hybrid DFT (HSE06) predicts that N occupying a lattice site of Si with additional H near the interface between a film of Si₂N₂O and its Si(001) substrate (3.9 Å into the Si from interface 1) (remark: one site in one model; an unsure charge correction; not checked against measurements) has a H binding energy for a Fermi level at the top of the Si valence band, measured from interstitial H lying 8.4 Å into the Si (positive means bound) of 3.53 eV and an Eb (relative to H_i at 8.4 Å depth in Si, EF = EV + Eg/2 of Si, positive if bound) of 3.39 eV.